[GGA-PBEsol] FeCo2Ni in C2/m, +3% uniaxial deformation along [010]: magnetization M = 1.65 μB per atom
[GGA-PBE] Y2Mn6Fe11 in R-3m: magnetization M = 1.05 μB per atom